Computed values

Crystal  Symmetry  System  Theory  Remark  Result
SbSe2  P-3m1  sheet, 5 layers  rVV10  -  density of states within about 0.2 eV of the Fermi level 0.659 states/eV per atom
Cu5Si  P-62m, #189  -  DFT (PBEsol)  -  density of states within about 0.2 eV of the Fermi level 0.321 states/eV per atom
Mg4ScZn5(101) surface  P4/mmm, #123  slab thickness = 12.8 Å  DFT (PBEsol)  doubtful  density of states within about 0.2 eV of the Fermi level 0.509 states/eV per atom
BaGa2Ge2  I4/mmm, #139  -  WC  -  density of states within about 0.2 eV of the Fermi level 0.372 states/eV per atom
TiPt2Al4  R-3m  (10-11) surface, 10.9 Å film  r2SCAN meta-GGA  -  density of states within about 0.2 eV of the Fermi level 0.424 states/eV per atom; spin polarisation near the Fermi level 17.54 %; largest spin moment on one atom 0.877 μB
BaHfAs2(11-20) surface  P6_3/mmc, #194  slab thickness = 10.0 Å  DFT (PBEsol)  -  density of states within about 0.2 eV of the Fermi level 0.284 states/eV per atom
PdAg5Sn2  P3m1, #156  -  MVS  -  density of states within about 0.2 eV of the Fermi level 0.300 states/eV per atom
HfTi2CrC4  C2/m, #12  -  r2SCAN meta-GGA  -  density of states within about 0.2 eV of the Fermi level 0.279 states/eV per atom; spin polarisation near the Fermi level 53.50 %; largest spin moment on one atom 1.986 μB
Ag2Sn  -  (100)-oriented film, roughly 7 angstroms thick  DFT (PBEsol)  -  density of states within about 0.2 eV of the Fermi level 0.388 states/eV per atom
TaNb3Mo  P-1  (100) surface, 10.3 Å film  r2SCAN+SOC  -  density of states within about 0.2 eV of the Fermi level 0.997 states/eV per atom
HfGe2  P6_222, #180  -  r2SCAN+SOC  -  density of states within about 0.2 eV of the Fermi level 0.344 states/eV per atom
CeIr2Sn2  P4/nmm, #129  -  HISS  -  density of states within about 0.2 eV of the Fermi level 0.405 states/eV per atom; spin polarisation near the Fermi level -1.55 %; largest spin moment on one atom 1.011 μB
TaRh  -  (001)-oriented film, film thickness ca. 11 Å, {0001} surface in the underlying hexagonal setting, Co substitution at the outermost Rh positions  HSE06 hybrid DFT  -  density of states within about 0.2 eV of the Fermi level 0.657 states/eV per atom
BaLa5Sb6(010) surface  C2/m, #12  slab thickness = 6.9 Å  r2SCAN meta-GGA  -  density of states within about 0.2 eV of the Fermi level 0.714 states/eV per atom
Zr3N2(11-20) surface  R3m, #160  slab thickness = 9.6 Å  HISS  -  density of states within about 0.2 eV of the Fermi level 0.400 states/eV per atom
YAg2In  -  (110)-oriented film, roughly 10 angstroms thick  DFT (PBEsol)  -  density of states within about 0.2 eV of the Fermi level 0.586 states/eV per atom
Zr2TiAu  P4/mmm  -  r2SCAN+SOC  -  density of states within about 0.2 eV of the Fermi level 0.844 states/eV per atom; mean Fermi velocity 2.521 10⁵ m/s
Ag4Zn2Ga5(100) surface  C2/m, #12  slab thickness = 9.5 Å  DFT-LDA  -  density of states within about 0.2 eV of the Fermi level 0.312 states/eV per atom
Rh5Al  -  (101)-oriented film, film thickness ~11 Å, {331}-oriented with respect to the parent cubic axes, Cu in place of the outermost Rh  r2SCAN meta-GGA  -  density of states within about 0.2 eV of the Fermi level 1.094 states/eV per atom
La6AlTe2  P-62m  (10-10) surface, 14.9 Å film  HISS  -  density of states within about 0.2 eV of the Fermi level 0.928 states/eV per atom
Co2Hf3Si4  C2/m, #12  -  WC  -  density of states within about 0.2 eV of the Fermi level 0.582 states/eV per atom
HfRuNiSi2(100) surface  I-4m2, #119  slab thickness = 7.6 Å  DFT-LDA  -  density of states within about 0.2 eV of the Fermi level 0.714 states/eV per atom
TiIrPt(11-20) surface  P6_3/mmc, #194  slab thickness = 8.7 Å  DFT-LDA  -  density of states within about 0.2 eV of the Fermi level 0.693 states/eV per atom
Mg2Pt3Pd8(010) surface  P-1, #2  slab thickness = 17.7 Å  rev-vdW-DF2  -  density of states within about 0.2 eV of the Fermi level 1.278 states/eV per atom
Ca2Cu4SiGe(10-10) surface  P-3m1, #164  slab thickness = 3.5 Å  optB88-vdW  -  density of states within about 0.2 eV of the Fermi level 0.413 states/eV per atom
NiCu4Al2  R3m  (11-20) surface, 5.3 Å film  r2SCAN+rVV10  -  density of states within about 0.2 eV of the Fermi level 0.476 states/eV per atom
Nb2Ru3Al  P4/mmm  -  DFT (PBEsol)  -  density of states within about 0.2 eV of the Fermi level 0.836 states/eV per atom; shear modulus (Hill average) 84.31 GPa; Young's modulus (Hill average) 226.8 GPa; elastic constant C11 322.8 GPa; elastic constant C12 206.8 GPa; elastic constant C13 194.6 GPa
Fe6Co(110) surface  I4/mmm, #139  slab thickness = 4.0 Å  DFT (PBEsol)  -  density of states within about 0.2 eV of the Fermi level 1.140 states/eV per atom; spin polarisation near the Fermi level -47.95 %; largest spin moment on one atom 2.681 μB
Pt2Cu  I4/mmm  (001) surface, 5.6 Å film  DFT (PBEsol)  -  density of states within about 0.2 eV of the Fermi level 1.803 states/eV per atom
Ba4Sr4Ca5(101) surface  I4/m, #87  slab thickness = 5.5 Å  SOGGA  -  density of states within about 0.2 eV of the Fermi level 1.554 states/eV per atom
PdAuSnSb  -  (11-20)-oriented film, ≈8 Å thick, Sn → Pb substitution at the outermost Sn sites  optB88-vdW  -  density of states within about 0.2 eV of the Fermi level 0.460 states/eV per atom
Nb3Ag2(110) surface  I4/mmm, #139  slab thickness = 7.1 Å  r2SCAN meta-GGA  -  density of states within about 0.2 eV of the Fermi level 0.732 states/eV per atom